First-principles data

- tetragonal Zn₂CdMg₂Te₅ [I-4m2, no. 119]: r2SCAN+D4 lowest zone-center optical phonon frequency (negative if imaginary) 33.67 cm⁻¹, one-third of the trace of the high-frequency dielectric tensor 6.469, directionally averaged long-wavelength refractive index 2.543
- tetragonal Al₂CuPS₂ [I-4m2, no. 119]: PET-OMat-S (machine-learned potential) second-order elastic constant C44 48.59 GPa, Hill-averaged Poisson ratio 0.299, isotropic aggregate VP 6.570 km s⁻¹, vt (polycrystal) 3.516 km s⁻¹, Debye temperature derived from elastic moduli 435.1 K
- double perovskite NbLa₂LiO₆: WC (remark: doubtful) harmonic average of the effective mass of holes over crystal directions 2.352 m₀
- tetragonal AlCa₃N₃ [P4/mmm, no. 123], uniaxial strain ε = +2% along [001]: HSE06 theoretical E_gap 0.0 eV
- tetragonal ZrY₂P₃ [I4/mmm, no. 139]: N12 mean atomic volume 20 A^3/atom
- HfSSe [P3m1], +2% biaxial strain in the (0001) plane: PET-OMAD-S+D3(BJ) (machine-learned potential) (remark: without LO-TO splitting) highest-frequency Γ mode without LO–TO splitting 312 cm⁻¹
- hexagonal AlNb₅C₂ [P-6m2, no. 187]: SCAN electronic DOS in a window of about ±0.2 eV centered on the Fermi energy 0.570 states/eV per atom
- orthorhombic Zn₂GeO₄ [Cmmm, no. 65], constrained to the Zn₂SnO₄ lattice: HSE06 mean nearest-neighbor separation 1.946 Å, mean distance between the germanium site and the 6 closest atoms 2.009 Å
- rhombohedral MoWTaAs₃ [R3, no. 146]: PBEsol second-order elastic constant C33 398.1 GPa, second-order elastic constant C44 176.9 GPa, Hill-averaged Poisson ratio 0.264, isotropic aggregate VP 5.486 km s⁻¹, vt (polycrystal) 3.109 km s⁻¹, Debye temperature derived from elastic moduli 406.5 K
- orthorhombic InZnMg₂ [Cmmm, no. 65]: r2SCAN+rVV10 average Fermi velocity 11.19 10⁵ m/s
- Li3Sn [Fm-3m], at 3 GPa: BEEF-vdW electronic DOS in a window of about ±0.2 eV centered on the Fermi energy 0.300 states/eV per atom, average Fermi velocity 8.605 10⁵ m/s
- tetragonal NiCuRh₄La₂B₂ [I4/mmm, no. 139]: rev-vdW-DF2 (remark: doubtful: it includes the strain energy of another functional's geometry) formation energy per atom -0.5 eV/atom
- NbPt4 [I4/m]: PBEsol+DMFT largest lasting magnetic moment of any d shell in the paramagnetic regime 0.077 μB, max. instantaneous d moment 1.703 μB, quasiparticle mass enhancement factor m*/mb 1.019
- tetragonal CuPt₃ [I4/mmm, no. 139]: r²SCAN (remark: doubtful) average Fermi velocity 2.700 10⁵ m/s
- Zn3Ga2Se6 [R3]: PBEsol theoretical lowest direct bandgap 1.187 eV
- trigonal Pb₂Cu₂ScCa [P-3m1, no. 164], +1% equibiaxial strain in (0001): HSE06 lowest zone-center optical phonon frequency (negative if imaginary) 55.71 cm⁻¹